First-principles data

compound & symmetry & system & functional & result \\
\hline
NbW2AlC2 & P63/mmc & - & DFT (r2SCAN) & E$_f$ -0.2 eV atom⁻¹ \\
monoclinic Cu$_2$CdSiSe$_2$Te$_2$ & C2, No. 5 & uniaxial [001] strain of -3%, laterally clamped & PET-OMAD-S (machine-learned potential) & E(ε) − E(0) 5.618 meV/atom; uniaxial stress σ (positive in tension) -2.480 GPa \\